Calculated properties

[r²SCAN] MgRuSn (P4/nmm): electrons per atom (filled shells, Ru 4d) = 7.8, band centre from the Fermi level (filled shells, Ru 4d) = -1.74 eV, electrons per atom (filled shells, Sn 5s) = 1.5, band centre from the Fermi level (filled shells, Sn 5s) = -7.39 eV, electrons per atom (filled shells, Sn 5p) = 3.1, band centre from the Fermi level (filled shells, Sn 5p) = -2.68 eV